1. FeB-type hafnium monosilicide: RPBE density of states N(E) averaged over approximately EF ± 0.4 eV 0.295 states/eV per atom
2. Fe₂PtNi₉ (No. 123), Cu_Ni center (site 1 of 4), 11.1% Cu doping: PW91 density of states N(E) averaged over approximately EF ± 0.4 eV 1.038 states/eV per atom, spin polarization around the Fermi energy -49.51 %, M_tot per cell 10.3 μ_B, largest local spin magnetic moment μ_spin 2.814 μ_B
3. NiTi (No. 11), Ag_Ni center, biaxial ε∥ = -1.5% on (010), 8.33% Ag: DFT (PBEsol) density of states N(E) averaged over approximately EF ± 0.4 eV 0.999 states/eV per atom
4. rock-salt titanium(IV) carbide (No. 225), neutral V_C center, supercell of 32 atoms: RPBE density of states N(E) averaged over approximately EF ± 0.4 eV 0.232 states/eV per atom
5. hafnium(IV) telluride (No. 164), neutral Hᵢ center, supercell of 27 atoms: DFT (PBE) density of states N(E) averaged over approximately EF ± 0.4 eV 0.274 states/eV per atom
6. A15 trichromium silicide: vdW-DF-cx density of states N(E) averaged over approximately EF ± 0.4 eV 0.695 states/eV per atom
7. SrRuBi₂ (No. 12), neutral V_Bi center (8-fold site), supercell of 32 atoms: DFT (r2SCAN) (remark: doubtful) density of states N(E) averaged over approximately EF ± 0.4 eV 0.428 states/eV per atom
8. rock-salt zirconium(III) nitride (No. 225), neutral Cᵢ center, supercell of 32 atoms: DFT (r2SCAN) density of states N(E) averaged over approximately EF ± 0.4 eV 0.288 states/eV per atom
9. ordered Si₀.₅Ge₀.₂₅Sn₀.₂₅ (No. 156), Mg_Sn center, 11.1% Mg doping: DFT (r2SCAN) density of states N(E) averaged over approximately EF ± 0.4 eV 0.114 states/eV per atom
10. InAl₃C₃ (No. 187), N_C center (5-fold site), 16.7% N doping: DFT (PBE) density of states N(E) averaged over approximately EF ± 0.4 eV 0.206 states/eV per atom
11. Ti2CuAl (Cmmm): optB88-vdW density of states N(E) averaged over approximately EF ± 0.4 eV 0.982 states/eV per atom
12. L12 Ni₃Ga: DFT (PBE) density of states N(E) averaged over approximately EF ± 0.4 eV 0.924 states/eV per atom, spin polarization around the Fermi energy -33.73 %, largest local spin magnetic moment μ_spin 0.282 μ_B
13. ordered Hf₀.₅Ti₀.₅MoO₄ (No. 3): DFT (PBEsol) density of states N(E) averaged over approximately EF ± 0.4 eV 0.445 states/eV per atom, spin polarization around the Fermi energy 61.27 %, largest local spin magnetic moment μ_spin 1.463 μ_B
14. palladosilicide (dipalladium silicide): DFT (r2SCAN) density of states N(E) averaged over approximately EF ± 0.4 eV 0.204 states/eV per atom
15. Mo₄CoPtNi₂ (No. 123): DFT (r2SCAN) density of states N(E) averaged over approximately EF ± 0.4 eV 0.731 states/eV per atom, spin polarization around the Fermi energy 19.32 %, largest local spin magnetic moment μ_spin 1.430 μ_B
16. ordered Sn₀.₁₂₅Ge₀.₇₅Si₀.₁₂₅ (No. 156), Al_Si center, site fraction 1/4: revPBE (remark: doubtful) density of states N(E) averaged over approximately EF ± 0.4 eV 0.101 states/eV per atom